First-principles data

## [SeO2(OH)2] = [SeO3(OH)]⁻ + H⁺ in aqueous solution
PBE0-D3(BJ)/SMD//B3LYP-D4 with no outer waters and a literature proton hydration energy results
remark: the same calculation in ωB97M-V/SMD missed its lab check; the method's mean absolute error on like measurements is 4.1 log units
pKa at 25 °C: -4.6